Computed values

Calculations on the reaction SiH3CH3(g) → SiH3* + CH3* (dissociative adsorption; SiH3 goes to the Sn atom and CH3 to the Ge atom) at neighbouring atoms of two dimers in one row (bare Ge and bare Sn) on otherwise H-passivated Ge(001)-2×1 surface (2.56 nm² cell) with HSE06-D3(BJ)//r²SCAN+rVV10 (remark: r2SCAN+rVV10 missed its lab check on barriers) yield an energy barrier measured from the adsorbed state of 1.34 eV, an ETS relative to separated reactants of 0.69 eV, a reverse reaction barrier of 2.33 eV and an effective energy barrier (largest climb from any state to any later state on the path) of 1.34 eV.
With r²SCAN+rVV10, we obtain for the reaction PCl3(g) → PCl2* + Cl* (dissociative adsorption) at the two atoms of one dimer (bare Ge and bare Ge) on otherwise H-passivated Ge(001)-2×1 surface (2.56 nm² cell) (remark: this method missed its lab check on barriers; a higher saddle may lie on the way) an energy barrier measured from the adsorbed state of 0.63 eV, an ETS relative to separated reactants of -0.28 eV, a reverse reaction barrier of 2.08 eV and an effective energy barrier (largest climb from any state to any later state on the path) of 0.63 eV.
Calculations on the gas-phase ligand exchange NiCl₂ + CH₃C(O)OH → Ni(CH₃C(O)O)Cl + HCl with ωB97M-V//ωB97X-D3(BJ) (remark: this method missed its lab check on activation energies; the saddle lies below the separated products) yield a ΔH‡ (298 K, triplet path, vs. separated reactants) of -35.9 kJ/mol.
Calculations on a W vacancy near the interface of a-Al₂O₃ on single-layer WSe₂ (3.2 Å into the monolayer WSe2 from interface 2, at a site bonded to 6 Se) with HISS (remark: one site in one model; includes a wider rearrangement of the stack; the carrier is trapped on other atoms nearby; not converged with the cell's size; a broken-symmetry spin state; the same calculation in HSE06 missed its lab check) yield an effective correlation energy U_eff at charge state -2 of 0.07 eV and an effective correlation energy U_eff at charge state -3 of 0.95 eV.
Calculations on polar orthorhombic (Pca21) HfO2 with Nd on 6.25% of the cation sites and compensating vacancies on 1.56% of the O sites ((001) film at 0% biaxial strain, one quasi-random Hf30Nd2O63 cell, single domain, axis 1 the long one and 3 along the polarization as counted from fluorite) with DFT-PBEsol (remark: not checked against measurements) yield a d33,f along the film normal of -3.93 pm/V.
With r²SCAN on HSE06 geometries, we obtain for the (Mg_Ga + Mn_Ga) complex in wurtzite gallium mononitride (space group P6₃mc) (charge 0, spin 3/2, about Cs symmetry, nucleus: N with 1 Mn at 1.81 Å, 2 Ga at 1.97 to 1.98 Å and 1 Mg at 2.12 Å, 1.81 Å from the atom with the most spin) (remark: in a test radical the isotropic part was over 25% off the all-electron value) a ¹⁴N isotropic hyperfine coupling constant of -2.41 MHz and an axial part b of the ¹⁴N hyperfine interaction (A∥ = a_iso + 2b) of -1.68 MHz.
With r²SCAN+rVV10, we obtain for the band of the Si-H stretch of SiH bonded to three Si (one mode per cell) beside the reacting site before the step SiH2Cl2(g) → SiHCl2* + H* (at two bonded surface atoms (bare Ge and bare Ge)) on Si(110) slab with H atoms on the remaining surface sites (1.3 nm² cell) (remark: not checked against measurements) a surface-normal component of the infrared intensity per cell of 12 km/mol.
Calculations on the band of the rock of NH2 bonded to two Si (one mode per cell) at the reacting site before the step N-MoF5* + N2H4 → N-MoF4(NHNH2)* + HF (earlier: MoF6 binds at N-H and loses F as HF; one surface proton had also moved) on β-Si3N4(0001) with 6.0 NH2 and 6.0 NH per nm² (1.5 nm² cell) with r²SCAN+rVV10 (remark: not checked against measurements) yield a surface-normal component of the infrared intensity per cell of 3.6 km/mol.
With DFT-r2SCAN, we obtain for a Ga atom (bonded to 4 O; 3.28 Å from the defect) at interstitial H (charge +1; as a hydroxyl; nearest metals Ga at 2.3 Å, Ga at 2.4 Å, In at 2.8 Å, Ga at 2.9 Å and In at 3.0 Å) in a-InGaZnO (In:Ga:Zn = 1:2:1) (remark: not checked against measurements; a learned potential made the glass; includes a lasting rearrangement of the glass; without the cell's charged background, about 0.2 eV higher per unit of positive charge; with the core hole its sign may differ) a Ga 1s XPS binding energy shift (initial-state approximation) referenced to the mean of all Ga sites in the defect-free film of -0.18 eV and a Ga 1s binding energy shift without final-state effects, relative to the same atom in the absence of the defect of 0.05 eV.
With RPBE//rev-vdW-DF2, we obtain for the reaction H2O* + Cl* → HCl* + OH* on Si-terminated HfSi(210) (axes b < c < a) (remark: freeing the products takes more than this barrier; no saddle was found on the path; a reactant or product has no intact minimum) an energy barrier of the proposed pathway from the isolated adsorbed reactants of 1.11 eV.
Calculations on Inᵢ migration in hafnium(III) nitride (space group Fm3̄m) with PBEsol on r²SCAN geometries (remark: not checked against measurements) yield a migration barrier in all three dimensions of 3.16 eV, a dissolution energy of In at the rate-limiting saddle point (reference: bulk indium) of 16.22 eV, a true interstitial energy above the ground-state configuration on a host lattice site of 2.94 eV and a diffusion barrier between interstitial sites, excluding paths that rest on a host atom's site of 0.26 eV.
Calculations on the gas-phase dissociation TeMe(NEt2) → Te(NEt2) + CH3 with ωB97M-V//ωB97X-D3(BJ) (remark: not checked against measurements) yield a bond dissociation energy (BDE) at 0 K of 2.06 eV.
With DFT-HSE06, we obtain for interstitial O atom in the vicinity of the a-HfO₂/a-InGaZn₄O₇ interface (0.5 Å into the amorphous InGaZn4O7 from interface 1, bonded to 2 O at charge +2, bonded to 2 Hf + 1 Zn at charge -2) (remark: one site in one model; a metastable level; its depth differs with its charge; this method missed its lab check; includes rebonding) a mass-weighted displacement ΔQ between charge states +2 and +1 of 18.8 amu^½ Å.
With DFT-r2SCAN, we obtain for an O atom (bonded to 1 In and 3 Zn; 3.22 Å from the defect) at an O vacancy holding one H (charge +1; as H on metal; the missing O was bonded to 4 Zn; nearest metals Zn at 1.8 Å, Zn at 1.8 Å, Zn at 2.0 Å, Zn at 2.4 Å and Zn at 3.1 Å) in amorphous indium zinc oxide with an atomic In:Zn ratio of 1:2 (remark: such values missed their lab check; a learned potential made the glass) a ¹⁷O NMR quadrupolar coupling parameter C_Q of 3.38 MHz and a η (EFG) of 0.30.
With CCSD(T)//ωB97X-D3(BJ), we obtain for the protonolysis channel of the gas-phase IrCl₃ + HN(CH₃)₂ reaction leading to Ir(N(CH₃)₂)Cl₂ + HCl (remark: the same calculation in ωB97M-V missed its lab check on activation energies; strong spin-orbit coupling is left out; its basis overbinds saddles with such heavy atoms, so the barrier is probably too low) a 298 K activation enthalpy for the singlet channel measured from the separated-reactant asymptote of -16.6 kJ/mol.
Calculations on a W monomer on Ta(100) with DFT-PBEsol (remark: the same calculation in r2SCAN+rVV10 missed its lab check on metal adatoms) yield an adatom adsorption energy, E_ads = E(slab+atom) − E(slab) − E(atom) of -8.252 eV.
Calculations on Ru on Al's site in InAl3As4 (space group P-43m) (an ordered alloy) with DD-RSH-CAM yield a shortest Ru–As separation, defect charge -2 of 2.48 Å and an off-center displacement of Ru (charge state -2) of 0.01 Å.
Calculations on an ordered monolayer of the carboxylic acid C7H5F9O2 (R-COOH → RCOO* + H*, R = 1H,1H,2H,2H-perfluorohexyl, H* on a surface anion) on pristine m-HfO₂(1̄11) (2.29 molecules per nm², 1 per cell) with BEEF-vdW on rev-vdW-DF2 geometries (remark: not checked against measurements) yield a monolayer formation energy per molecule from the uncoated substrate and the vapor (negative values favorable) of -2.62 eV.
Calculations on the (N_C + Nᵢ) complex in 4H-carborundum (on the quasi-cubic site of C, net spin 1 μB at charge +1 and 0 μB at charge 0, in a metastable form at charge 0) with DFT-r2SCAN (remark: it has rearranged away from the named sites; other motions may carry the capture; the carrier changes its orbital on the way; such barriers missed their lab check, and real ones can be far lower) yield a ΔEb for e⁻ capture (Marcus), initial charge state +1 of 0.04 eV.
With ωB97M-V on a saddle from the learned potential OrbMol-v2, we obtain for the gas-phase ligand exchange RhF6 + AlI3 → RhF5I + AlFI2 (remark: not checked against measurements; DFT didn't confirm this saddle) a transition-state electronic energy relative to the separated reactants (quartet path, step 2 of 2) of -478.0 kJ/mol.
With ωB97M-V/SMD//B3LYP-D4, we obtain for aqueous Si–N cleavage of the Si(OH)₃-NHSi(NH₂)₃ cluster model of SiN_x with water as the reactant and H₃PO₄ as the promoter (3 further explicit waters, etchant at 1 mol/L, associative path) (remark: this method missed its lab check) a free energy of the fourth transition state (Si–N bond breaking with hydrogen transfer) with respect to the isolated reactants at 25 °C of 27.1 kJ/mol and a free energy of the product complex with respect to the isolated reactants at 25 °C of -43.2 kJ/mol.
With HSE06 on r²SCAN geometries, we obtain for an O atom (bonded to 3 Ga at 1.82 to 2.02 Å) in amorphous indium gallium oxide with an atomic In:Ga ratio of 1:5 (defect-free, quenched sample 8) (remark: such values missed their lab check; a learned potential made the glass) a ¹⁷O NMR quadrupolar coupling parameter C_Q of 3.36 MHz.
With DFT-r2SCAN, we obtain for the Mo_Ti substitutional defect at the (131) twin boundary in C54-type TiSi₂ (substituting on the most compressed Ti site, one solute atom per 0.73 nm², with a the shortest axis and c the longest) (remark: not checked against measurements) an E_seg relative to a substitutional site in bulk TiSi₂ (negative if bound) of 0.24 eV.
With DFT-PBEsol, we obtain for Mg-Si co-doped wurtzite Al₀.₇₅Sc₀.₂₅N with 8.33% Mg and 8.33% Si on the cation sites (stress-free, one quasi-random Al28Sc12Si4Mg4N48 cell, uniform polarization reversal through the layered hexagonal structure) (remark: not checked against measurements) a ferroelectric switching barrier of 94.9 meV per formula unit, a ΔE between final and initial polarization states, E_final − E_initial, with dopants kept on their original sites of 12.2 meV per formula unit and a switched charge density along c divided by two (Ps) of 113.7 μC/cm².